Simulation summary

crystal & symmetry & case & theory & remark & result \\
\hline
α-magnesium arsenide & - & - & r²SCAN & - & h⁺ polaron eff. mass 1.4 mₑ \\
Ag2HgAuI6 & P1 & - & r2SCAN+rVV10 & - & V$_{zz}$(Hg) -36.1 ×10²¹ V/m²; EFG asymmetry (Hg) 0.86; Hg quadrupolar coupling magnitude 338 MHz; maximum mercury nuclear quadrupole resonance (NQR) frequency 189 MHz; V$_{zz}$(Au) -13.8 ×10²¹ V/m²; EFG asymmetry (Au) 0.66 \\
tetragonal BaCdSbF & P4/nmm & - & HSE06 with spin–orbit coupling & - & undoped thermopower at 300 K with ∇T along a -348 uV/K; intrinsic Seebeck coefficient along the c axis at 300 K -1169 uV/K \\
orthorhombic NaTa$_{3}$N$_{5}$ & Cmcm & - & HSE06 with spin–orbit coupling & - & intrinsic Seebeck coefficient along the c axis at 300 K 2 uV/K; intrinsic Seebeck coefficient along the c axis at 600 K -2 uV/K; intrinsic Seebeck coefficient along the c axis at 900 K -8 uV/K \\
tetragonal ZrOTe & P4/nmm & - & r2SCAN with spin–orbit coupling & The undoped crystal's own electrons and holes change the coefficient by 10 μV/K or more up to 10¹⁸ per cm³ at 600 K and up to 10¹⁹ at 900 K, and the second set's often at heavier doping and lower temperature too. Those values hang on the gap, and on giving electrons and holes the same relaxation time. r2SCAN usually makes a gap too narrow. HSE06 gives these bands a gap of 1.04 eV & undoped thermopower at 300 K with ∇T along a 490 uV/K; intrinsic Seebeck coefficient along the c axis at 300 K 70 uV/K \\
BaBeUS4 & P21/m & - & r²SCAN & - & calculated fundamental gap including spin–orbit effects 0.64 eV \\
wesselsite (strontium copper tetrasilicate) & - & at 300 K & r²SCAN & - & phonon frequency below which 50% of the heat is carried for a grain size of 100 nm 101 1/cm \\
rhombohedral YBiFe$_{2}$O$_{6}$ & R3 & - & r2SCAN with spin–orbit coupling & - & magnetocrystalline anisotropy constant -0.15 MJ/m³; magneto-crystalline anisotropy energy E$_{MCA}$ -0.058 meV per magnetic atom \\
tetragonal Nb$_{3}$Ir$_{2}$Pd & P4/mmm & - & r²SCAN & - & V$_{zz}$(Ir) 4.27 ×10²¹ V/m²; EFG asymmetry (Ir) 0.00; Ir quadrupolar coupling magnitude 84.2 MHz; maximum iridium nuclear quadrupole resonance (NQR) frequency 42.1 MHz \\
EuFr2P2O7 & C2/c & - & r2SCAN+U & - & Curie temperature (Tc) 0.30 K; MFA critical temperature T$_{c}$ 0.45 K; Curie–Weiss temperature 0.45 K; spin wave (SW) bandwidth W$_{SW}$ 0.050 meV; spin wave stiffness parameter D$_{sw}$ 0.15 meV Å²; A$_{exch}$ 0.00 pJ/m \\
tetragonal LaAuSb$_{2}$ & P4/nmm & - & AM05 & - & longitudinal sound speed 3.51 km/s; shear sound velocity 1.87 km/s; Debye temperature T$_{D}$ 210 K \\
tetragonal LaMnIrGe$_{2}$ & I$\bar{4}$m2 & Ir-193 Moessbauer spectrometry & r²SCAN & - & quadrupole splitting (QS) at the Ir site 0.11 mm/s; V$_{zz}$(Ir) 0.69 ×10²¹ V/m²; EFG asymmetry (Ir) 0.12 \\
Ba3(BO3)As & P63/mmc & electrons & r2SCAN with spin–orbit coupling & - & thermopower at 300 K for a doping level of 1e+21 cm⁻³ -76 uV/K \\
FeGaAl & I4mm & - & r2SCAN with spin–orbit coupling & - & iron orbital moment m$_{orb}$ for S ∥ c 0.035 μ_B; m$_{orb}$(Fe) for M ∥ [1 $\bar{1}$ 0] 0.035 μ_B \\
monoclinic Sr$_{6}$PtAu$_{3}$ & P2$_{1}$/c & - & r²SCAN & - & V$_{zz}$(Pt) 4.17 ×10²¹ V/m²; EFG asymmetry (Pt) 0.65 \\
rhombohedral Sb$_{2}$SiTe$_{4}$ & R$\bar{3}$m & mobile electrons & HSE06 with spin–orbit coupling & - & thermopower at 600 K for a doping level of 1e+18 cm⁻³ -5 uV/K \\
BaLaRh4 & F-43m & - & r²SCAN & - & hull distance 21 meV atom⁻¹ \\
trigonal CaCrTeO$_{6}$ & P$\bar{3}$1c & - & r2SCAN with spin–orbit coupling & - & m$_{orb}$(Cr) for M ∥ [1 −0.52 −0.24] -0.033 μ_B; m$_{orb}$(Cr) for M ∥ [0.30 1 −0.69] -0.031 μ_B \\
tetragonal BaMgAsF & P4/nmm & point defect $\mathrm{Cr_{Mg}}$, in the growth that favours it most & r2SCAN with HSE06 band edges & - & E$_{form}$ at the VBM (q = +3) -0.09 eV \\
orthorhombic PtAg$_{2}$Zn$_{3}$ & Cmmm & - & r²SCAN & - & V$_{zz}$(Pt) -2.42 ×10²¹ V/m²; EFG asymmetry (Pt) 0.66 \\
monolayer InSe stacked on monolayer GeBi$_{2}$Te$_{4}$ & - & - & r2SCAN+rVV10 with HSE06 band edges & - & conduction band offset E$_{c}$(InSe) − E$_{c}$(GeBi$_{2}$Te$_{4}$) 0.723 eV \\
triclinic Nb$_{2}$S$_{9}$ & P$\bar{1}$ & - & HSE06 with spin–orbit coupling & - & 900 K thermoelectric power (TEP) without doping -440 uV/K \\
orthorhombic Sr$_{2}$CaAsN & Imma & - & HSE06 with spin–orbit coupling & - & intrinsic thermopower at 600 K with a scattering rate proportional to the density of states -665 uV/K; intrinsic thermopower at 900 K with a scattering rate proportional to the density of states -504 uV/K \\
monoclinic vanadium diselenide & C2/m & - & r2SCAN with spin–orbit coupling & - & μ$_{orb}$ of Se (spins ∥ b) 0.009 μ_B; m$_{orb}$(V) for M ∥ [1 0 0.09] -0.015 μ_B; m$_{orb}$(Se) for M ∥ [1 0 0.09] 0.008 μ_B \\